BaRhAg2 (R3m) by r2SCAN meta-GGA => mass per unit volume 7.367 g/cc, lattice constant a 4.699 angstrom, average Ag-site bond length (6 nearest neighbors) 2.756 angstrom
AlNaSe$_{2}$ (C2), +2.4% uniaxial strain along [010], other dimensions held by DFT (PBEsol) => E$_{strain}$ 1.276 meV per atom, tension-positive uniaxial stress 0.454 GPa
ordered Ge$_{0.125}$Si$_{0.875}$ (P-43m) by r2SCAN meta-GGA => volume 20.4 Å3/atom
F$_{4}$MgSr (I4$_{1}$/a) by r2SCAN meta-GGA (remark: without LO-TO splitting) => top zone-centre optical mode 521 cm⁻¹
Cd$_{3}$MgSTe$_{3}$ (P3m1) by MACE-MPA-0 (machine-learned potential) (remark: without LO-TO splitting) => top zone-centre optical mode 263 cm⁻¹
AgAl$_{6}$CuNb$_{4}$ (C2/m) by r2SCAN meta-GGA => volume 16.0 Å3/atom
As$_{2}$LaNi$_{2}$Zn (P-3m1) by HSE06 hybrid DFT => calculated electronic band gap 0.00 eV
chalcopyrite Ga$_{0.5}$Al$_{0.5}$N, +2.4% biaxial strain in the (100) plane, other dimensions held by DFT (PBEsol) => E$_{strain}$ 15.30 meV per atom, mean in-plane normal stress in the tension-positive convention 9.416 GPa
Ca3AsIBr2 (P4/mmm, #123) by SevenNet-0 (machine-learned potential) => minimum optical phonon frequency ω$_{min}$ at the Γ point (imaginary modes negative) 18.50 cm⁻¹
Zn6SSeTe4 (P3m1) by DFT (PBEsol) => effective mass of electrons 0.11 m_e
Ir$_{3}$Rh$_{3}$V$_{2}$ (P-6m2) by r2SCAN meta-GGA => e-ph resistivity at 300 K (I ∥ ab) 13.75 μΩ·cm, e-ph resistivity at 300 K (I ∥ c) 9.923 μΩ·cm, total EPC strength λ 0.274, mean free path of electrons at 300 K 10.96 nm
AlCCo$_{2}$Fe (P4/mmm), +2% biaxial strain in the (100) plane by HSE06 hybrid DFT (remark: doubtful: the reference from which the result counts may be unsound) => minimum optical phonon frequency ω$_{min}$ at the Γ point (imaginary modes negative) -75.97 cm⁻¹
F$_{6}$FeLa (Fm-3m), +1.6% biaxial strain in the (110) plane, other dimensions held by DFT (PBEsol) => minimum optical phonon frequency ω$_{min}$ at the Γ point (imaginary modes negative) 53.41 cm⁻¹
Hf3TiCN3 (P4mm) by HSE06 hybrid DFT => calculated electronic band gap 0.00 eV
C$_{5}$MoSi$_{2}$W$_{2}$ (P3m1) by PBEsol+SOC => density of electronic states g(E) within roughly 0.2 eV on either side of the Fermi level 0.405 states/eV per atom
Pb3Hg2ZnS6 (P3m1) by r2SCAN meta-GGA => effective mass of electrons 0.19 m_e
CaH$_{2}$MgN$_{2}$ (Pnnm) by SOGGA => volume 9.2 Å3/atom
Mg$_{4}$Pb$_{2}$SSe$_{5}$ (C2/m) by DFT (PBEsol) => calculated electronic band gap 0.97 eV
BeInAlTe3Se (P1) by DFT (PBEsol) => G$_{VRH}$ 20.98 GPa, aggregate Young's modulus Y (VRH) 52.92 GPa, maximum zone-centre vibrational frequency of the computational cell 466.3 cm⁻¹, energy relative to the composition-weighted average of BeInAlSe$_{4}$ and BeInAlTe$_{4}$ in their I-4 forms 9.056 meV per atom, Hill-averaged Poisson ratio 0.261, longitudinal sound velocity v$_{l}$ (polycrystalline) 3.561 km/s
Na2HOCl (P21/m) by DFT (PBEsol) (remark: without LO-TO splitting) => top zone-centre optical mode 3624 cm⁻¹
Cl$_{6}$CsNa$_{2}$Rh (R-3), at 8 GPa by r2SCAN meta-GGA => volumetric change -28.50 %
Nb$_{3}$Ru (Fm-3m), at 5 GPa by HSE06 hybrid DFT => volume 16.0 Å3/atom
GaGeIr$_{2}$Sr$_{2}$ (P4mm) by SevenNet-l3i5 (machine-learned potential) (remark: doubtful: it relaxed to a cell whose proportions differ from the given one's by over 8%) => volume 25.5 Å3/atom
Pb$_{6}$S$_{2}$Se$_{3}$Te (C2/m) by DFT (PBEsol) => ΔH$_{f}$ -0.50 eV atom⁻¹